According to CHGNet 0.3.0 (machine-learned potential), C2Si (space group P3m1, no. 156) (-2.4% biaxial strain in the (0001) plane) (remark: without LO-TO splitting) has a maximum zone-center phonon frequency (no LO-TO splitting) of 922 cm^-1.